Relaxed structures from a DFT study of the aqueous equilibrium [TaO(OH)4(H2O)]⁻ + C4H6O5 ⇌ [Ta(C4H3O5)(OH)3]⁻ + 3 H2O; ligand, in any protonation state: L-malate

They can include metastable forms and fragments. Learned potentials proposed many of the starting structures.

A dissolved species (4 C, 6 H, 8 O and 1 Ta atoms, charge -1, singlet), relaxed in B3LYP-D4 in a continuum of water:
19
pbc="F F F"
Ta 0.194 -1.488 0.264
O 0.364 0.199 1.268
C -0.376 1.307 0.811
C 0.379 2.013 -0.324
C 0.802 1.114 -1.483
O 0.691 -0.171 -1.345
O 1.25 1.626 -2.515
C -1.733 0.777 0.318
O -1.705 -0.491 0.043
O -2.717 1.503 0.178
H -0.549 2.023 1.63
H 1.301 2.455 0.089
H -0.217 2.844 -0.73
O -0.27 -2.526 1.821
O -0.58 -2.693 -1.038
O 2.048 -2.046 0.203
H -0.228 -2.229 2.743
H -1.381 -2.558 -1.565
H 2.727 -1.658 -0.369

A dissolved species (4 C, 8 H, 9 O and 1 Ta atoms, charge -1, singlet), relaxed in B3LYP-D4 in a continuum of water:
22
pbc="F F F"
Ta -1.316 1.14 0.597
O 0.344 -0.002 0.594
C 1.223 -0.093 -0.503
C 1.231 -1.519 -1.084
C 1.478 -2.612 -0.063
O 0.958 -2.426 1.146
O 2.08 -3.642 -0.322
C 0.783 0.918 -1.572
O -0.312 1.538 -1.28
O 1.436 1.089 -2.603
H 2.246 0.177 -0.184
H 1.981 -1.608 -1.879
H 0.243 -1.735 -1.527
O -0.253 2.582 1.452
O -2.283 -0.407 -0.178
O -2.03 0.631 2.353
O -2.619 2.391 -0.086
H 0.554 -1.506 1.184
H 0.583 2.419 1.911
H -1.939 -1.311 -0.14
H -1.753 1.14 3.129
H -2.634 2.835 -0.946

A dissolved species (4 C, 6 H, 8 O and 1 Ta atoms, charge -1, singlet), relaxed in B3LYP-D4 in a continuum of water:
19
pbc="F F F"
Ta -0.858 0.996 -1.202
O -0.895 -0.41 0.768
C 0.421 -0.395 1.348
C 1.271 -1.446 0.641
C 1.404 -1.302 -0.872
O 0.698 -0.396 -1.474
O 2.168 -2.053 -1.484
C 1.027 1.012 1.199
O 0.546 1.716 0.224
O 1.923 1.389 1.951
H 0.356 -0.638 2.417
H 0.839 -2.441 0.835
H 2.283 -1.453 1.073
O -2.24 1.961 -0.203
O -2.054 -0.301 -2.048
O -0.492 2.095 -2.535
H -2.341 -1.083 -1.553
H -2.512 2.842 -0.498
H -1.546 -0.092 1.416

A dissolved species (4 C, 6 H, 8 O and 1 Ta atoms, charge -1, singlet), relaxed in B3LYP-D4 in a continuum of water:
19
pbc="F F F"
Ta 1.05 -0.579 0.94
O -0.88 -0.169 0.987
C -1.553 -0.08 -0.247
C -1.378 1.323 -0.843
C 0.063 1.814 -0.926
O 0.308 2.879 -1.503
O 0.999 1.103 -0.374
C -0.952 -1.15 -1.178
O 0.218 -1.555 -0.789
O -1.527 -1.537 -2.195
H -2.627 -0.287 -0.119
H -1.823 1.378 -1.848
H -1.924 2.045 -0.215
O 1.474 0.47 2.492
O 1.023 -2.288 1.848
O 2.807 -0.804 0.14
H 0.893 1 3.058
H 0.731 -3.133 1.476
H 3.096 -0.43 -0.705

A dissolved species (4 C, 6 H, 8 O and 1 Ta atoms, charge -1, singlet), relaxed in B3LYP-D4 in a continuum of water:
19
pbc="F F F"
Ta -0.357 0.357 1.391
O 0.707 -1.064 0.555
C 1.237 -0.821 -0.729
C 0.178 -1.118 -1.799
C -1.162 -0.411 -1.608
O -1.385 0.213 -0.496
O -2.005 -0.463 -2.514
C 1.661 0.657 -0.771
O 1.074 1.373 0.14
O 2.448 1.097 -1.608
H 2.122 -1.451 -0.908
H -0.029 -2.201 -1.798
H 0.561 -0.87 -2.801
O -1.812 -0.693 2.12
O 0.701 0.384 3.006
O -1.113 2.133 1.527
H -2.539 -1.071 1.603
H 0.619 1.046 3.71
H -0.907 2.904 0.98

A dissolved species (4 C, 8 H, 9 O and 1 Ta atoms, charge -1, singlet), relaxed in B3LYP-D4 in a continuum of water:
22
pbc="F F F"
Ta -0.375 0.965 1.196
O -0.633 0.595 -0.717
C -0.95 -0.672 -1.227
C 0.312 -1.461 -1.676
C 1.334 -0.569 -2.35
O 1.419 -0.458 -3.567
O 2.16 0.099 -1.564
C -1.619 -1.465 -0.091
O -1.395 -0.949 1.076
O -2.254 -2.5 -0.297
H -1.643 -0.571 -2.077
H 0.008 -2.245 -2.38
H 0.784 -1.932 -0.803
O 0.547 2.688 1.143
O -0.293 0.412 3.082
O -2.065 1.936 1.399
O 1.442 0.07 0.907
H 1.503 2.702 0.985
H 0.115 1.054 3.685
H -2.412 2.323 2.216
H 2.078 -0.042 1.627
H 1.936 0.023 -0.566

A dissolved species with 12 outer waters (4 C, 30 H, 20 O and 1 Ta atoms, charge -1, singlet), relaxed in B3LYP-D4 in a continuum of water:
55
pbc="F F F"
Ta -0.404 -0.852 0.683
O 0.012 0.846 1.661
C -0.621 2.023 1.213
C 0.202 2.658 0.088
C 0.556 1.706 -1.045
O 0.14 0.484 -0.992
O 1.227 2.138 -1.997
C -2.023 1.635 0.726
O -2.194 0.371 0.573
O -2.89 2.486 0.466
H -0.725 2.745 2.039
H 1.146 3.039 0.506
H -0.325 3.522 -0.344
O -0.839 -1.834 2.245
O -1.386 -1.888 -0.598
O 1.378 -1.551 0.477
H -0.341 -1.836 3.113
H -2.09 -1.553 -1.224
H 1.909 -1.601 -0.365
O 0.271 -3.029 -2.596
H -0.276 -2.787 -1.818
H 1.171 -2.713 -2.358
O 0.732 -1.795 4.401
H 0.841 -0.812 4.453
H 1.511 -2.105 3.875
O 0.863 0.928 4.238
H 1.757 1.301 4.25
H 0.593 0.936 3.285
O -2.466 5.168 1.058
H -3.126 5.647 0.536
H -2.613 4.22 0.835
O 2.68 -2.619 2.656
H 2.263 -2.237 1.845
H 3.537 -2.174 2.731
O -0.529 -0.554 -3.575
H -0.235 -0.097 -2.757
H -0.282 -1.492 -3.386
O 1.358 -0.12 -5.512
H 1.159 0.679 -6.022
H 0.602 -0.22 -4.88
O -3.079 -0.944 -2.435
H -2.314 -0.685 -2.993
H -3.513 -0.102 -2.161
O 2.687 -1.833 -1.832
H 2.821 -1.004 -2.378
H 3.547 -2.277 -1.796
O 2.938 0.404 -3.278
H 2.493 0.225 -4.138
H 2.321 1.026 -2.823
O -4.417 1.351 -1.601
H -3.944 1.793 -0.86
H -4.505 2.032 -2.285
O 0.47 -3.027 6.854
H 0.603 -2.578 5.984
H 1.35 -3.043 7.258

A dissolved species with 12 outer waters (4 C, 30 H, 20 O and 1 Ta atoms, charge -1, singlet), relaxed in B3LYP-D4 in a continuum of water:
55
pbc="F F F"
Ta 0.273 -0.44 1.228
O 0.299 1.439 1.82
C -0.212 2.419 0.946
C 0.864 2.859 -0.057
C 1.445 1.711 -0.863
O 1.193 0.513 -0.508
O 2.157 1.958 -1.868
C -1.403 1.796 0.199
O -1.458 0.508 0.319
O -2.173 2.461 -0.497
H -0.564 3.296 1.51
H 1.694 3.335 0.489
H 0.466 3.613 -0.752
O -0.586 -1.175 2.762
O -0.148 -1.83 -0.051
O 2.087 -0.984 1.632
H -0.568 -2.135 3.06
H -0.245 -1.668 -1.028
H 2.728 -1.125 0.88
O 0.44 2.6 -4.022
H 0.801 2.224 -4.839
H 1.12 2.418 -3.34
O -0.271 -1.282 -2.676
H -0.795 -0.444 -2.802
H -0.686 -1.939 -3.255
O 2.289 -3.456 2.898
H 2.239 -2.579 2.448
H 2.603 -4.069 2.216
O -1.628 1.038 -3.055
H -1.938 1.482 -2.243
H -0.928 1.632 -3.418
O -3.063 2.313 3.097
H -3.744 2.641 3.701
H -3.18 1.331 3.097
O -0.337 -3.674 3.564
H -0.788 -4.322 3.001
H 0.623 -3.733 3.317
O -3.82 -0.98 0.335
H -3.425 -1.881 0.335
H -3.048 -0.398 0.168
O 2.517 -0.678 -2.907
H 2.475 0.265 -2.634
H 1.577 -0.959 -2.875
O 3.717 -1.423 -0.484
H 3.273 -1.221 -1.345
H 3.979 -2.354 -0.547
O -2.38 -3.386 0.432
H -2.377 -3.664 1.36
H -1.537 -2.885 0.317
O 3.123 4.537 -2.245
H 3.817 4.443 -2.914
H 2.777 3.625 -2.116
O -3.302 -0.439 3.05
H -2.356 -0.697 3.021
H -3.619 -0.64 2.14
